monoclinic Tl$_2$PtI$_4$Br$_2$ (#12)
functional: r²SCAN+rVV10
avg. Bader vol. (Tl): 31.6 Å3
avg. Bader vol. (Pt): 17.5 Å3
avg. Bader vol. (I): 39.6 Å3
avg. Bader vol. (Br): 32.2 Å3

orthorhombic NaSr$_2$BiS$_4$ (#74)
functional: r²SCAN shifted to the HSE06 gap with spin–orbit coupling
calculated onset energy in excess of the band gap E$_g$: 0.09 eV
direct absorption onset at α = 10 μm⁻¹: 2.54 eV
coefficient of direct absorption for 589 nm light: 0.00 per μm
ideal solar cell efficiency η (thickness L = 0.5 μm, direct absorption): 17.7 %